First-principles data

LDA on r2SCAN+rVV10 geometries gives a metal-ferroelectric-metal stack of (001)-oriented P4mm PbZr0.5Ti0.5O3 and Pd(001) electrodes at zero bias (16 cation planes thick, ending in (Zr,Ti)O2 below and PbO above, ordered alloy, fcc Pd strained to fit the film, single domain) (remark: not checked against measurements; sensitive to the k-mesh; sensitive to spin; an interface reacted) a change in mean electron barrier of both interfaces on polarization reversal (Pup − P_down) of 0.69 eV.

RPBE on r2SCAN+rVV10 geometries predicts that a wurtzite Al0.67Sc0.33N(0001) capacitor with short-circuited W(110) electrodes (8 cation planes thick, ordered alloy with zigzag chains of the rarer cation, bcc W strained to fit the film, abrupt single-domain model, with 1/3 N added for each outermost cation at its top interface) (remark: not checked against measurements) has a change in mean electron barrier of both interfaces on polarization reversal (Pup − P_down) of -0.07 eV and a [E(P↑) − E(P↓)]/A of -0.84 J/m².

PBEsol on r2SCAN+rVV10 geometries gives an MFM capacitor at V = 0 (film: Pca21 Hf0.5Zr0.5O2 (001), both electrodes: RuO2 (100) with O termination) (8 cation planes thick, ordered alloy, rutile RuO2 strained to fit the film, abrupt single-domain model, polarization counted from cubic fluorite, with 1/2 O removed and 1/2 N added for each outermost cation at its top interface) (remark: not checked against measurements; an electrode reconstructed; sensitive to spin) a change in mean electron barrier of both interfaces on polarization reversal (Pup − P_down) of 0.42 eV.

r2SCAN+rVV10 gives a shorted capacitor of polar (Pca21) HfO2 (001) between Mo(110) electrodes (8 cation planes thick, bcc Mo strained to fit the film, abrupt single-domain model, polarization counted from cubic fluorite, with 1 O added for each outermost cation at its top interface) (remark: not checked against measurements) a change in mean electron barrier of both interfaces on polarization reversal (Pup − P_down) of -0.43 eV and a top-electrode voltage that equalises the energies of the two polarisation states (to first order) of 0.31 V.

r2SCAN+rVV10 predicts that a shorted metal-ferroelectric-metal structure of Pca2_1 Hf0.5Zr0.5O2(001) with Mo(110) as top and bottom electrodes (8 cation planes thick, ordered alloy, bcc Mo strained to fit the film, abrupt single-domain model, polarization counted from cubic fluorite, with 1 O added for each outermost cation at its top interface) (remark: not checked against measurements) has a change in mean electron barrier of both interfaces on polarization reversal (Pup − P_down) of -0.13 eV.

r2SCAN+rVV10 gives a shorted capacitor of wurtzite Al0.67Sc0.33N (0001) between Ti-ended TiN(111) electrodes (8 cation planes thick, ordered alloy with zigzag chains of the rarer cation, rock-salt TiN strained to fit the film, abrupt single-domain model, with 1 N removed and 1 O added for each outermost cation at its top interface) (remark: not checked against measurements; the electrode is strained by up to 5.6%; a band edge is near the Fermi level in r2SCAN+rVV10, so carriers may spill into the film) a change in mean electron barrier of both interfaces on polarization reversal (Pup − P_down) of -1.17 eV.

PBEsol on r2SCAN+rVV10 geometries predicts that a shorted capacitor of polar (Pca21) Hf0.5Zr0.5O2 (001) between Ta-ended TaN(111) electrodes (8 cation planes thick, ordered alloy, rock-salt TaN strained to fit the film, abrupt single-domain model, polarization counted from cubic fluorite, with 1/2 F added for each outermost cation at its top interface) (remark: not checked against measurements; an electrode reconstructed) has a change in mean electron barrier of both interfaces on polarization reversal (Pup − P_down) of -0.56 eV and a [E(P↑) − E(P↓)]/A of -0.07 J/m².

LDA on r2SCAN+rVV10 geometries predicts that a RuAl(110)/Pca2_1-Hf0.5Zr0.5O2(001)/RuAl(110) heterostructure under short-circuit boundary conditions (8 cation planes thick, ordered alloy, CsCl-type RuAl strained to fit the film, abrupt single-domain model, polarization counted from cubic fluorite, with 1/2 F added for each outermost cation at its top interface) (remark: not checked against measurements) has a change in mean electron barrier of both interfaces on polarization reversal (Pup − P_down) of 0.26 eV and a [E(P↑) − E(P↓)]/A of -0.36 J/m².

r2SCAN+rVV10 gives WZ AlN(0001) between (0001)-oriented ruthenium plates with no voltage across them (8 cation planes thick, hcp Ru strained to fit the film, abrupt single-domain model, with 1/3 N removed for each outermost cation at its top interface) (remark: not checked against measurements) a change in mean electron barrier of both interfaces on polarization reversal (Pup − P_down) of -1.09 eV, a [E(P↑) − E(P↓)]/A of 0.30 J/m² and a top-electrode voltage that equalises the energies of the two polarisation states (to first order) of -0.11 V.

PBEsol on r2SCAN+rVV10 geometries gives a shorted metal-ferroelectric-metal structure of Pca2_1 ZrO2(001) with W(110) as top and bottom electrodes (8 cation planes thick, bcc W strained to fit the film, abrupt single-domain model, polarization counted from cubic fluorite, with 1 O removed for each outermost cation at its top interface) (remark: not checked against measurements) a change in mean electron barrier of both interfaces on polarization reversal (Pup − P_down) of -0.57 eV and a [E(P↑) − E(P↓)]/A of 0.37 J/m².

LDA on r2SCAN+rVV10 geometries gives a metal-ferroelectric-metal stack of (001)-oriented P4mm PbTiO3 and Rh(001) electrodes at zero bias (16 cation planes thick, TiO2 bottom and PbO top terminations, fcc Rh coherently strained to the film, atomically sharp monodomain model) (remark: not checked against measurements; carriers spilled into the film in r2SCAN+rVV10, so barriers and fields reflect a pinned band edge, not the interface) a change in mean electron barrier of both interfaces on polarization reversal (Pup − P_down) of 0.49 eV.

TASK on r2SCAN+rVV10 geometries gives a shorted capacitor of wurtzite Al0.67Sc0.33N (0001) on Mo(110) and under Ti-ended TiN(111) (8 cation planes thick, ordered alloy with zigzag chains of the rarer cation, bcc Mo and rock-salt TiN strained to fit the film, abrupt single-domain model) (remark: not checked against measurements; the top electrode is strained by up to 5.6%) a change in mean electron barrier of both interfaces on polarization reversal (Pup − P_down) of 0.44 eV.

LDA on r2SCAN+rVV10 geometries predicts that a shorted capacitor of tetragonal (P4mm) PbTiO3 (001) between Ru-ended RuAl(001) electrodes (16 cation planes thick, ending in TiO2 below and PbO above, CsCl-type RuAl strained to fit the film, abrupt single-domain model) (remark: not checked against measurements; the electrode is strained by up to 8.0%; carriers spilled into the film in r2SCAN+rVV10, so barriers and fields reflect a pinned band edge, not the interface) has a change in mean electron barrier of both interfaces on polarization reversal (Pup − P_down) of 0.43 eV.

LDA on r2SCAN+rVV10 geometries gives a wurtzite Al0.67Sc0.33N(0001) capacitor with short-circuited Mo(110) electrodes (8 cation planes thick, ordered alloy with zigzag chains of the rarer cation, bcc Mo strained to fit the film, abrupt single-domain model, with 1/3 N added for each outermost cation at its top interface) (remark: not checked against measurements; an electrode reconstructed) a change in mean electron barrier of both interfaces on polarization reversal (Pup − P_down) of 0.02 eV and a [E(P↑) − E(P↓)]/A of -0.44 J/m².

r2SCAN+rVV10 predicts that an MFM capacitor at V = 0 (film: Pca21 Hf0.5Zr0.5O2 (001), both electrodes: TiN (111) with Ti termination) (8 cation planes thick, ordered alloy, rock-salt TiN strained to fit the film, abrupt single-domain model, polarization counted from cubic fluorite, with Hf in place of all the outermost cations at its top interface) (remark: not checked against measurements) has a change in mean electron barrier of both interfaces on polarization reversal (Pup − P_down) of 0.34 eV, a [E(P↑) − E(P↓)]/A of 0.13 J/m² and a top-electrode voltage that equalises the energies of the two polarisation states (to first order) of -0.12 V.

LDA on r2SCAN+rVV10 geometries predicts that a shorted metal-ferroelectric-metal structure of Pca2_1 Hf0.5Zr0.5O2(001) with W(110) as top and bottom electrodes (8 cation planes thick, ordered alloy, bcc W strained to fit the film, single domain, polarization counted from cubic fluorite, with Ga in place of all the outermost cations and 1/2 O removed for each outermost cation at its top interface) (remark: not checked against measurements; an interface reacted) has a change in mean electron barrier of both interfaces on polarization reversal (Pup − P_down) of -0.67 eV and a [E(P↑) − E(P↓)]/A of -1.27 J/m².